Sn8TeS7 in Cm
functional: rev-vdW-DF2
calculated smallest direct gap: 0.967 eV